Calculated properties

CoSrIO6 in P312 was studied in r²SCAN, where its energy above hull (E_hull) equals 0.0 meV per atom, its E_coh equals 4.17 eV atom⁻¹, its ρ equals 5.17 g cm⁻³ and its formation energy per atom including spin-orbit coupling equals -1.399 eV atom⁻¹.